Simulation summary

PBEsol run on CuN2RbSc (space group #115), +3% uniaxial strain along [100], other dimensions held finished: net moment = 0.0 μB per atom
PBE run on Ba2NdO6Sb (space group #148), -2.4% uniaxial strain along [0001] finished: net moment = 0.3 μB per atom
PBE+U run on CoCuNbO4 (space group #91) finished: net moment = 0.2 μB per atom
r2SCAN run on Br4CuNaRb (space group #119) finished: net moment = 0.1 μB per atom
PBE run on CaCu5-type Co5Y finished: net moment = 1.2 μB per atom [measured: saturation moment per atom = 1.37 μB (CaCu5 type, 1.4 K)]
optB88-vdW run on Co2KMg9 (space group #191) finished: net moment = 0.0 μB per atom
PBEsol run on chromium oxide bromide, ultrathin sheet, +1.5% biaxial strain in its plane finished: net moment = 1.0 μB per atom
r2SCAN run on PrZn5 (space group #191) finished: net moment = 0.4 μB per atom
WC run on NdPd2Si2 (space group #139), +0.8% biaxial strain in the (001) plane finished: net moment = 0.7 μB per atom
LDA (VWN) run on CaMn2Pb2 (space group #139), spins alternating (001) planes finished: net moment = 0.0 μB per atom
LDA run on Se8Ta3V, ultrathin sheet (remark: doubtful) finished: net moment = 0.0 μB per atom
PBE run on silver iron oxide (space group #63), +1% uniaxial strain along [100] finished: net moment = 0.0 μB per atom
PBEsol run on MnSn (space group #198), on the lattice of MnGe finished: net moment = 0.8 μB per atom
r²SCAN+rVV10 run on MoS2Te2V (space group #187), on the lattice of WMoS2Te2 finished: net moment = 0.2 μB per atom
r2SCAN run on FeO4RbTi (space group #44) finished: net moment = 0.0 μB per atom
LDA run on Cu4GaO8V (space group #119) finished: net moment = 0.1 μB per atom